{"compound": "trigonal MgHg5Se4Te2", "space_group": "No. 157", "method": "B3PW91", "calculated smallest direct gap [eV]": 0.649}
{"compound": "monoclinic ScBi3Se4Cl4", "space_group": "No. 8", "method": "MACE-MPA-0+D3(BJ) (machine-learned potential)", "formation energy [eV per atom]": -1.1}
{"compound": "trigonal AgSnGaF6", "space_group": "No. 143", "system": "biaxially strained by +1.5% in the (0001) plane", "method": "SevenNet-l3i5 (machine-learned potential)", "volume [Å³ per atom]": 16}
{"compound": "AgCuAl2O4", "space_group": "P-6m2", "system": "-1.2% biaxial strain in the (0001) plane", "method": "r2SCAN+rVV10", "calculated smallest direct gap [eV]": 2.287}
{"compound": "BeAg2SiS4", "space_group": "I-4", "method": "DFT-r2SCAN", "formation energy [eV per atom]": -0.7}
{"compound": "Fr2CuAgTiTe4", "space_group": "C222", "method": "DFT-PBEsol", "mean electron effective mass [electron masses]": 0.83}
{"compound": "L12 Pt3Ag", "space_group": "No. 221", "system": "uniaxial strain ε = +1% along [110]", "method": "DFT-r2SCAN", "mean Fermi velocity [10⁵ m/s]": 4.352, "energy relative to the unstrained cell [meV/atom]": 0.834, "uniaxial stress, positive in tension [GPa]": 1.599}
{"compound": "tetragonal FeIr3", "space_group": "No. 123", "system": "biaxially strained by +1.2% in the (110) plane", "method": "AM05", "calculated band gap [eV]": 0.0}
{"compound": "tetragonal Mg3Zn2Te5", "space_group": "No. 119", "method": "DFT-HSE06", "calculated band gap [eV]": 2.6}
{"compound": "InAl4P2Sb3", "space_group": "R3m", "method": "DFT (LDA)", "calculated band gap [eV]": 0.0}
{"compound": "Ti2FeIr2PdAl2", "space_group": "P-4m2", "system": "+2% biaxial strain in the (001) plane, other dimensions held", "method": "MN15-L", "remark": "doubtful", "density of states within about 0.2 eV of the Fermi level [states/eV per atom]": 0.579, "spin polarisation near the Fermi level [%]": -11.77, "largest spin moment on one atom [μB]": 2.591}
{"compound": "tetragonal Mn2FeGa", "space_group": "No. 123", "method": "DFT-HSE06", "remark": "doubtful: it relaxed to a cell whose proportions differ from the given one's by over 8%", "formation energy [eV per atom]": -0.1}